According to PET-OMat-S (machine-learned potential), Fe7Co2Al3 (C2/m) has an E_form of -0.24 eV atom⁻¹.

According to r2SCAN meta-GGA, IrSn (R-3m) has an E_form of 0.10 eV atom⁻¹.

At the DFT (PBEsol) level, LaAu2Zn2 (I4/mmm) shows an E_form of -0.55 eV atom⁻¹.

At the r2SCAN meta-GGA level, BaPt2BiSb (P21/m) shows an E_form of -0.81 eV atom⁻¹.

At the SevenNet-0 (machine-learned potential) level, Rb2CaF2I2 (I4/mmm) shows an E_form of -2.46 eV atom⁻¹.

At the PET-OMAD-S (machine-learned potential) level, Pd2Si3 (P63/mmc) shows an E_form of -0.40 eV atom⁻¹.

According to DFT (PBEsol), Cu3Co4Ru (Cm) has an E_form of 0.19 eV atom⁻¹.

At the PET-MAD-S 1.6 (machine-learned potential) level, AgPd2Zn (P4/mmm) (Cmmm starting structure) shows an E_form of -0.33 eV atom⁻¹.

According to r2SCAN meta-GGA, Sc3ZrRu4 (C2/m) has an E_form of -0.66 eV atom⁻¹.

At the r2SCAN meta-GGA level, Ti2Ir6B (Fm-3m) shows an E_form of -0.76 eV atom⁻¹.

At the DFT-LDA level, SnAl2C (R-3m) (remark: doubtful: it includes the strain energy of another functional's geometry) shows an E_form of 0.02 eV atom⁻¹.

At the PET-MAD-S 1.6+D3(BJ) (machine-learned potential) level, Cd2Zn4S3Se3 (P3m1) shows an E_form of -0.85 eV atom⁻¹.